{"compound": "anatase titanium dioxide", "space_group": "I41/amd, #141", "system": "substitutional vanadium impurity at the Ti site, net magnetization 1 μB (q = 0), 2 μB (q = -1)", "method": "HISS", "remark": "the carrier changes its orbital on the way; the host also self-traps holes; such barriers missed their lab check, and real ones can be far lower", "Marcus barrier for hole capture in charge state -1 [eV]": 0.88}
{"compound": "hafnon (hafnium silicate)", "system": "Ge(Hf), net magnetization 0 μB (q = 0), 1 μB (q = -1)", "method": "DD-r2SCAN", "remark": "one charge is never the lowest (negative U); such barriers missed their lab check, and real ones can be far lower", "Marcus electron-capture barrier, q = 0 [eV]": 0.55, "Marcus barrier for hole capture in charge state -1 [eV]": 1.29}
{"compound": "HfZrO4", "space_group": "Pc", "system": "Ag on Hf's site, net spin 1 μB at charge -2 and 0 μB at charge -3", "method": "DD-r2SCAN", "remark": "the host also self-traps holes; such barriers missed their lab check, and real ones can be far lower", "Marcus barrier for hole capture in charge state -3 [eV]": 0.97}
{"compound": "monoclinic ZrO2", "space_group": "P21/c", "system": "Se on O's site, on the O site with 4 Zr neighbours at a mean 2.21 Å, net spin 0 μB at charge +6 and 1 μB at charge +5, in a metastable form at charge +6", "method": "DFT-HSE06", "remark": "it has rearranged away from the named sites; one charge is never the lowest (negative U); an unsure charge correction; other motions may carry the capture; the carrier changes its orbital on the way; one vibration describes it poorly; such barriers missed their lab check, and real ones can be far lower", "Marcus electron-capture barrier, q = +6 [eV]": 0.35}